Simulation summary

Task: estimate the DFT-r2SCAN result for InZnLu [No. 186].
Answer: computed energy gap 0.00 eV

Task: estimate the a learned potential, which relaxed it where DFT didn't result for Sn2FeRbO6 [No. 160].
Answer: MLFF-relaxed volume 15.67 Å³/atom, energy of formation from structural optimisation using only a machine-learning force field -1.837 eV/atom and energy above hull after MLIP-only relaxation 81 meV per atom